{"formula": "gaseous CrO2I2", "case": "name: diiododioxochromium", "xc": "B2GP-PLYP-D3(BJ)//ωB97X-D3(BJ)", "remark": "not checked against measurements; the double hybrid and the other functionals disagree; spin-contaminated; probably a little low, as the bonds to iodine come out too short", "vertical electron affinity [eV]": 1.33, "anion vertical detachment energy [eV]": 1.11}